DFT results

Formula; Case; Theory; Remark; Estimated outward kinetic energy of the ejected Ge atom after a recoil of 11.74 eV [eV]; Estimated outward kinetic energy of the ejected Ge atom after a recoil of 12.39 eV [eV]
clean (100) surface of Si0.5Ge0.5 with a p(2×2) arrangement of buckled dimers; recoil ejection of Ge from the surface, kick 50° from the outward normal at a random open azimuth to the Ge atom, which has 2 Ge-Ge and 1 Ge-Si bonds to the surface and is outermost, 1.22 nm² cell at 0 K; r2SCAN molecular dynamics; not checked against measurements; 0.24; 0.57